DFT results

Cu<sub>2</sub>SnGeO<sub>6</sub> (Pmm2) | rSCAN (remark: not the ground state) | calculated energy gap: 0.7 eV
KAlSi (P-6m2) | HSE | calculated energy gap: 0.6 eV
Hg<sub>2</sub>Mg<sub>4</sub>SeTe<sub>5</sub> (P3m1), +1.6% strain along the [11-20] axis, no transverse cell relaxation | HSE | calculated energy gap: 0.7 eV
CuIn (P6<sub>3</sub>/mmc), +3% [1-100] uniaxial strain | rMS-RPBEl | calculated energy gap: 0.0 eV
MgHfZn (P4/nmm) | BLYP | calculated energy gap: 0.0 eV
ThO2 (Fm-3m), -0.75% uniaxial strain along [111] | MS0 | calculated energy gap: 4.9 eV [observed: unstrained ThO2 (Fm-3m): band gap 5.5 eV (approximate)]
Be<sub>4</sub>Te<sub>3</sub>Se (Amm2) | HSE | calculated energy gap: 2.6 eV
Ga<sub>2</sub>SnPbSe<sub>2</sub> (Cm), fixed Ga<sub>2</sub>SnGeSe<sub>2</sub> cell | HSE | calculated energy gap: 0.0 eV
PtCo<sub>2</sub>Pd (P4mm), fixed FeCo<sub>2</sub>Pd cell | AM05 | calculated energy gap: 0.0 eV
In2GaAlSbAs3 (P1) | HSE | calculated energy gap: 0.9 eV
Cu2CdSiS4 (Pc), on the lattice of Cu2ZnSiS4 | GGA-PBEsol | calculated energy gap: 1.5 eV [observed: unstrained Cu2CdSiS4 (orthorhombic, Pmn21): band gap 2.45 eV]
HfZrNbTe<sub>6</sub> (P3m1), under biaxial strain of +1.6% in the (0001) plane | HSE | calculated energy gap: 0.0 eV
MgCu2SnSe4 (I-4), +3% shear strain between [110] and [001] | HSE | calculated energy gap: 0.9 eV
MgCdCo<sub>2</sub>O<sub>4</sub> (R3m) | GGA-PBEsol (remark: not the ground state) | calculated energy gap: 0.0 eV
Ga<sub>5</sub>P<sub>4</sub>Sb (I-4m2), fixed Ga<sub>5</sub>As<sub>4</sub>Sb cell | HSE | calculated energy gap: 1.0 eV
orthorhombic tridymite (SiO<sub>2</sub>) (C222<sub>1</sub>) | r²SCAN | calculated energy gap: 6.3 eV [observed: SiO2 (α-quartz, P3121): band gap 8.9 eV]
BeMg<sub>3</sub>S<sub>3</sub>Se (R3m) | HSE | calculated energy gap: 3.7 eV
Ba<sub>2</sub>NiZn (R3m) | LDA | calculated energy gap: 0.0 eV
SnSiS<sub>4</sub> (I-4) | revPBE0 | calculated energy gap: 4.2 eV
BaSrBi<sub>2</sub>O<sub>2</sub>Te<sub>3</sub> (Cm), fixed BaSrBi<sub>2</sub>O<sub>2</sub>Se<sub>3</sub> cell | AM05 | calculated energy gap: 0.9 eV
In<sub>2</sub>GaP<sub>3</sub> (P3m1) | QSGW | calculated energy gap: 1.7 eV
Mg<sub>2</sub>CdSc<sub>6</sub>In<sub>3</sub> (C2/m), under biaxial strain of +1.2% in the (100) plane | GGA-PBEsol | calculated energy gap: 0.0 eV
La<sub>2</sub>OsPd (Amm2) | HISS | calculated energy gap: 0.0 eV
Mg<sub>2</sub>CdZnS<sub>4</sub> (P-4m2) | DD-RSH-CAM+SOC | calculated energy gap: 4.2 eV